First-principles data

- LuCuCoP2 [I-4m2]: mBEEF formation energy -0.72 eV atom⁻¹
- monoclinic Bi1 Lu1 O6 Sr2 [C2/m]: DFT-PBEsol Hill-averaged shear modulus GH 64.68 GPa, isotropic Young's modulus in the Voigt–Reuss–Hill (VRH) scheme 166.7 GPa, ν (Hill average) 0.288, speed of sound (longitudinal, polycrystalline) 5.387 km/s, transverse wave speed cT in a polycrystalline solid 2.937 km/s
- CdS [R-3m]: r²SCAN+D3(BJ) bulk modulus 34 GPa [lab value: CdS (hexagonal, P63mc): bulk modulus 59 GPa (293 K, polycrystal average from single-crystal data)]
- hexagonal Mo1 Se6 W2 [P-6m2], biaxially strained by -1.5% in the (0001) plane: r²SCAN+D3(BJ) harmonic average of the effective mass of holes over crystal directions 1.014 m0, strain energy 7.222 meV atom⁻¹, average in-plane stress (tensile positive) -3.647 GPa
- rhombohedral Al4 S1 Sb4 Zn1 [R3m]: DFT-PBEsol lowest zone-center optical phonon frequency (negative if imaginary) 36.85 cm⁻¹
- cubic Ga1 Sc3 [Pm-3m]: rMS-RPBEl electronic density of states near the Fermi level (within about 0.2 eV) 1.715 states/eV per atom, average electron speed at the Fermi level 2.003 10⁵ m/s, energy relative to the P63/mmc phase 21.17 meV atom⁻¹
- orthorhombic B4 Co2 Ta1 [Immm]: SevenNet-0 (machine-learned potential) (remark: without LO-TO splitting) highest-frequency Γ mode without LO–TO splitting 720 cm⁻¹
- CoZrF6 [I4/m]: hybrid DFT (HSE06) net magnetization 0.38 μ_B/atom